Simulation summary

Task: estimate the r2SCAN+rVV10 result for the etch step (*O)3SiF + HF(g) + H2O(g) → (*O)2SiF2 + *OH + H2O(g) (HF breaking the Si-O back bond, with H2O as the proton's relay; biaxially strained by -4%) on α-cristobalite SiO2(101) with 4.9 single silanols per nm² (1.50 nm² cell).
Answer: highest occupied level of the slab (before the step, relative to vacuum) -8.29 eV, lowest unoccupied level of the slab (before the step, relative to vacuum) -1.46 eV, highest occupied level of the slab (after the step, with any gaseous product gone, relative to vacuum) -8.51 eV and lowest unoccupied level of the slab (after the step, with any gaseous product gone, relative to vacuum) -1.61 eV